Computed values

- Zr2SnPtSe8, sheet: DFT-PBE EA 5.33 eV
- Hf2TiS3Se3, two-dimensional crystal, using the Hf2ZrS3Se3 cell parameters: SCAN EA 5.43 eV
- BN, two-dimensional crystal: DFT (LDA) EA 1.48 eV
- Al6TeSe3S2, two-dimensional crystal: DFT-PBEsol (remark: doubtful) EA 3.98 eV
- HfSSe, sheet, +3.2% uniaxial strain along a shortest lattice vector, other dimensions held: DFT (r2SCAN) (remark: doubtful) EA 4.85 eV
- Hf2Zr2S3Se5, two-dimensional crystal: hybrid DFT (HSE06) EA 4.96 eV
- GeBi2Te4, sheet: HSE06@PBE (remark: doubtful) EA 4.52 eV
- HfZrSe4, sheet, +0.8% biaxial strain in its plane: DFT-PBE EA 5.05 eV
- In6Se5S, two-dimensional crystal, uniaxial ε = -2% along the shortest lattice translation: DFT (r2SCAN) EA 4.23 eV
- PtO2, two-dimensional crystal: DFT-PBEsol EA 5.18 eV
- ordered W0.5Mo0.5O3, two-dimensional crystal, biaxial in-plane strain ε = +1.6%: DFT-PBEsol (remark: doubtful) EA 6.76 eV
- Sb2Te3, two-dimensional crystal: PBE+D3(BJ) EA 4.12 eV
- Bi2Te2Se, two-dimensional crystal, biaxial in-plane strain ε = -0.75%: HSE06@PBE EA 4.08 eV
- NaNbCl6, two-dimensional crystal, biaxial in-plane strain ε = -3%: DFT-PBE EA 5.33 eV
- ZrBr2, two-dimensional crystal: DFT (r2SCAN) EA 3.82 eV
- ordered MoS1.5Se0.5, two-dimensional crystal: MS2 (remark: doubtful) EA 4.57 eV
- PtS2, sheet: optB88-vdW EA 4.74 eV
- MoSeTe, sheet, +1% biaxial strain in its plane: hybrid DFT (HSE06) (remark: doubtful) EA 4.26 eV
- ZrSnS2Se2, two-dimensional crystal, biaxial in-plane strain ε = +1.5%: SCAN (remark: doubtful) EA 6.20 eV
- KBiCl4, two-dimensional crystal, using the AgBiCl4 cell parameters: DFT (r2SCAN) EA 4.56 eV
- ordered WSe0.5Te1.5, two-dimensional crystal: HSE06@PBE (remark: doubtful) EA 3.31 eV
- W2MoTe2SSe3, two-dimensional crystal, biaxial in-plane strain ε = +1.5%: SCAN (remark: doubtful) EA 3.90 eV
- CaSnO2, two-dimensional crystal, biaxial in-plane strain ε = +1.6%: DFT (r2SCAN) EA 1.84 eV
- GaN, two-dimensional crystal: DFT-PBEsol EA 3.25 eV